1. Ru [P6₃/mmc, No. 194], Mo solute atom at an Ru lattice site, coherent TB on (101̄1),: RPBE on r²SCAN geometries (remark: not checked against measurements) E_seg at the tighter in-plane site of the fault, negative for binding 0.104 eV, segregation energy at the lowest-energy site near the fault (negative = bound) -0.182 eV
2. hydroxylated MgO(111), with 13.1 bridging OH per nm², after adsorbing 2.2 HF per nm², 0.92 nm² cell: r²SCAN+rVV10 (remark: a rebuilt layer, which a real surface needn't reach) number of back bonds broken in the simulation cell 6
3. chlorinated monoclinic HfO2(-111), with 9.2 Cl per nm², ligand transfer Cl* + Hhfac → hfac* + HCl, which hands hfac to a top Hf atom (originally bonded to 4 O and 3 Cl), 1.31 nm² cell: transition-state theory on r²SCAN+rVV10 (remark: this method missed its lab check on barriers; a lower path may exist; includes the strain of a crowded layer; the saddle may be that of another motion) log10 r (r in s⁻¹ per free site) from the gas phase at 1 Torr, 150 °C -9.7, log10 r (r in s⁻¹ per free site) from the gas phase at 1 Torr, 250 °C -7.9, log10 r (r in s⁻¹ per free site) from the gas phase at 1 Torr, 350 °C -6.6, log10 k_ads→TS (s⁻¹) at 150 °C, adsorbed state as reactant -2.9, log10 k_ads→TS (s⁻¹) at 250 °C, adsorbed state as reactant 0.0, log10 k_ads→TS (s⁻¹) at 350 °C, adsorbed state as reactant 2.0
4. SiHCl₂CH₃···Al(CH₃)₂Cl product complex formed by gas-phase ligand exchange between SiHCl₃ and Al(CH₃)₃, singlet spin state: r²SCAN-D4//ωB97X-D3(BJ) (remark: not checked against measurements) relative enthalpy ΔH at 298 K (isolated reactants taken as zero) -129.9 kJ/mol
5. fcc Ag Σ9 (221)[11̄0] symmetrical tilt grain boundary with Te impurity, replacing Ag at the most open boundary site, coverage of one solute atom per 0.76 nm²: r²SCAN (remark: this method missed its lab check) segregation energy relative to a substitutional site in bulk Ag (negative = favorable segregation) -0.25 eV
6. amorphous SiO2 with 4.1 OH per nm², reaction OH* + OctSH → C8H17S* + H2O (OctSH = 1-octanethiol), 2.90 nm² cell, gas at 10 Pa: transition-state theory on HSE06-D3(BJ)//r²SCAN+rVV10 (remark: r2SCAN+rVV10 missed its lab check on sticking probabilities; one patch of a glass that a learned potential made; the slab has a lower form) log10(net TOF / s⁻¹) at 150 °C, without competing reactions -11.1, log10(net TOF / s⁻¹) at 250 °C, without competing reactions -9.6, log10(net TOF / s⁻¹) at 350 °C, without competing reactions -8.6, log10(net TOF / s⁻¹) at 450 °C, without competing reactions -7.8
7. beta-Si₃N₄, Ga dopant on a Si site, charge 0, spin 1/2, about Cs symmetry, nucleus: Si with 4 N at 1.68 to 1.76 Å, 3.48 Å from the atom with the most spin, mean of 2 alike: HSE06 N↑ − N↓ in the atom's Voronoi cell 0.000 electrons, s contribution to the site's PAW-sphere spin magnetisation -0.001 electrons, spin-up minus spin-down p occupation in the atom's PAW sphere -0.001 electrons, integrated d spin density inside the atomic PAW sphere 0.001 electrons
8. restructured amorphous InGaZnO₄ bearing OH groups, of which 0.9 per nm² have been replaced with fluorine, lateral cell area of 1.16 nm²: r²SCAN+rVV10 (remark: one patch of a glass that a learned potential made) mean QTAIM (Bader) atomic charge of added F bonded to 1 Ga -0.77 e, d_F-Ga (avg.), added F bound to 1 Ga 1.787 Å
9. Ge, vacancy-vacancy pair (V_Ge–V_Ge), at the measured lattice, charge -2, spin 1, about C2h symmetry, nucleus: Ge with 3 Ge at 2.49 to 2.51 Å, 3.35 Å from the atom with the most spin, mean of 2 alike: r²SCAN on HSE06 geometries (remark: the ground state is unsure; probably depends on the cell's size; the isotropic part lacks core polarization) ⁷³Ge isotropic HF parameter a -54.5 MHz, ⁷³Ge axial hyperfine parameter b (defined by A∥ = a + 2b) -1.64 MHz
10. Co at the Σ11 (113)[1-10] symmetric tilt grain boundary in fcc Cu, substituting for Cu, 3.14 solute atoms per nm²: PBEsol + Landauer transport (remark: the same calculation in r2SCAN missed its lab check on pure metals' clean boundaries; the solute hardly binds there; the solute's site lies off the boundary plane; the functionals differ widely on the added resistance; what a magnetic solute adds depends strongly on the functional; may not be converged) excess specific resistance relative to the clean boundary 0.264 fΩ m², RA 0.329 fΩ m², mean electron reflection probability 27.2 %, G/A (Landauer) 0.8273 ×10¹⁵ S/m²
11. CH₃CHCH₂ adsorbed on the Al-terminated Al₃Ti(110) surface: rev-vdW-DF2 nearest surface Al distance from adsorbate C 2.00 Å, r_max(C–H), adsorbate-internal bonds 1.13 Å, d(C–C) in the adsorbate 1.53 Å
12. splitting of a free CdF₂ molecule into neutral CdF and F fragments: B2GP-PLYP-D3(BJ)//ωB97X-D3(BJ) (remark: not checked against measurements) 0 K bond dissociation energy 4.37 eV
13. bare W(110), reaction [C4H7O]* + Mo(PhEt)2 → [C4H7O]Mo(PhEt)* + PhEt (Mo(PhEt)2 = bis(ethylbenzene)molybdenum) at a full inhibitor layer of butanal (bound by butanal → C4H7O* + ½ H2; 4.0 per nm²), less one molecule per cell,, 1.48 nm² cell: rev-vdW-DF2//r²SCAN+rVV10 (remark: not checked against measurements) E(separated products) − E(separated reactants) -0.76 eV
14. 4H-SiC, H-Cl pair (Hᵢ–Cl_C), 4H polytype, charge +1, spin 1/2, on the quasi-cubic site of C, about C1 symmetry, nucleus: Cl with 4 Si at 2.21 to 2.51 Å, part of the defect, 2.51 Å from the atom with the most spin: HSE06 (remark: the isotropic part lacks core polarization; in a test radical the isotropic part was over 25% off the all-electron value) ³⁵Cl principal hyperfine coupling constant of smallest magnitude 72.3 MHz, intermediate-magnitude principal value of the ³⁵Cl hyperfine tensor 73.7 MHz, largest-magnitude principal value of the ³⁵Cl hyperfine tensor 79.1 MHz
15. hydroxylated α-Al₂O₃(0001) surface with 15.3 bridging OH groups per nm², ordered monolayer of the aminosilane C14H16F17NSi (O-H* + R-SiMe2(NMe2) → O-SiMe2R* + HNMe2, R = 1H,1H,2H,2H-perfluorodecyl): rev-vdW-DF2 (remark: this kind of calculation missed its lab check) packing density with the lowest energy per molecule among 2.04, 2.56 and 3.41 2.04 molecules/nm²
16. polar orthorhombic ZrO₂ (space group Pca2_1) with 12.5% of the cations replaced by Al and 12.5% by Nb, cell and ions relaxed to zero stress, single Zr₂₄Al₄Nb₄O₆₄ SQS cell: r²SCAN mean static dielectric constant at fixed strain 30.9, clamped static relative permittivity along a (long axis) 20.5, ε22^S (static) 34.6, clamped static relative permittivity along the polar axis c 37.5